First-principles data

1. Rb6Si10O23 (space group Amm2): r²SCAN shear modulus 31 GPa, Young's modulus 73 GPa
2. Sr3CaO4 (space group Pm-3m): r²SCAN+rVV10 volume 16 Å³/atom
3. Ge2VO6 (space group C2/c): r²SCAN+U with independent particles and r²SCAN+U's gap spread of the onset of absorption between polarisations 0.22 eV, electronic permittivity by independent particles 4.34, absorption coefficient at 589 nm 0.00 per μm, limiting solar efficiency of a film 50 nm thick 5.3 %
4. HoScO3 (space group Pnma), (100) surface: r²SCAN surface energy 1.5 J/m2
5. B3 magnesium monosulfide: Boltzmann equation in r²SCAN share of the lattice thermal conductivity that is tunnelling between modes at 300 K by the Boltzmann equation in r2SCAN 0.00 %, ratio of the best direction's lattice thermal conductivity to the worst's at 300 K by the Boltzmann equation in r2SCAN 1.00, lattice thermal conductivity in its worst direction at 300 K by the Boltzmann equation in r2SCAN 43.36 W/(m K), mean width of the phonons, as a share of their frequency, at 300 K by the Boltzmann equation in r2SCAN 0.60 %, mean lattice thermal conductivity in r2SCAN at 300 K 43.0 W/(m K)
6. TaRhGa (space group Pnma): r²SCAN formation energy -0.5 eV/atom
7. Pt3Ag5 (space group R-3m): the Boltzmann equation for a metal (on r²SCAN's electron-phonon coupling, with PBEsol's spin-orbit correction) mean free path of electrons at 300 K in r2SCAN, with any correction for spin-orbit coupling 18.4 nm, phonon-limited resistivity at 300 K in r2SCAN, with any correction for spin-orbit coupling 8.07 μΩ cm, resistivity at 300 K of a square wire 8 nm wide in r2SCAN, with any correction for spin-orbit coupling 17.5 μΩ cm, Drude lifetime of the electrons at 300 K in r2SCAN, with any correction for spin-orbit coupling 25.0 fs, ratio of the highest to the lowest resistivity by direction 1.06, phonon-limited resistivity at 300 K along the best direction 7.91 μΩ cm
8. In2GeS (space group I-42d): r²SCAN+rVV10 static dielectric constant 17